Computed values

Compound	Case	Method	Remark	C_Q(²H) [MHz]	ηQ
amorphous InGaZnO4 of low density (4.75 g/cm³)	H atom (neighbours Zn at 1.69 Å (which has 2 O), In at 1.84 Å (5 O); nearest O at 2.84 and 2.90 Å) at an O vacancy holding one H (charge -1; as H on metal; the missing O was bonded to 2 In and 1 Zn; nearest metals Zn at 1.8 Å, In at 2.3 Å, In at 2.3 Å, Ga at 3.2 Å and Ga at 3.7 Å)	HSE06 on r2SCAN geometries	such values missed their lab check, which had only other elements; a learned potential made the glass; metals trap two of the electrons, and in HSE06 such forms are almost never as stable as charge +1	0.077	0.15